Simulation summary

* W on Si's site near the interface of SiO2 on Si(001) (model 3), 4-coordinated site (all O) in amorphous SiO2, 1.4 Å away from interface 2: HSE (remark: one site in one model; one charge is only metastable; includes a wider rearrangement of the stack; this method missed its lab check; includes rebonding) vertical level above valence band of Si (charge -1 to 0) 0.44 eV, relaxation energy after the vertical transition (charge -1 to 0) 1.42 eV, mass-weighted displacement ΔQ between the charge states (0/-1) 10.7 amu^½ Å